First-principles data

1. CuSnO2, sheet, +0.8% biaxial strain in its plane: PET-OMAD-S (machine-learned potential) lowest zone-centre optic mode frequency (negative when imaginary) 153.6 1/cm
2. HfWSiPd in Pmmm: PBE lowest zone-centre optic mode frequency (negative when imaginary) 88.80 1/cm
3. LaTiAl4 in P6/mmm, +1.5% axial strain in the [11-20] direction: PET-MAD-S 1.6 (machine-learned potential) lowest zone-centre optic mode frequency (negative when imaginary) 101.8 1/cm
4. Pt3NiGe2Si2 in Pm: SevenNet-l3i5 (machine-learned potential) lowest zone-centre optic mode frequency (negative when imaginary) 37.04 1/cm
5. 3R-tungsten disulphide in R3m: LDA lowest zone-centre optic mode frequency (negative when imaginary) 300.4 1/cm
6. TaVN2 in P-6m2, biaxially strained by +2% in the (0001) plane, cell otherwise fixed: PET-OMAD-S (machine-learned potential) lowest zone-centre optic mode frequency (negative when imaginary) 200.4 1/cm
7. PbZnSeTe in R3m: PBEsol lowest zone-centre optic mode frequency (negative when imaginary) 22.79 1/cm, relative permittivity ε_r (electronic contribution, averaged over directions) 9.172, polarization-averaged long-wavelength refractive index 3.029
8. YScGaN3 in Imm2: LDA lowest zone-centre optic mode frequency (negative when imaginary) -173.0 1/cm, relative permittivity ε_r (electronic contribution, averaged over directions) 9.961, polarization-averaged long-wavelength refractive index 3.156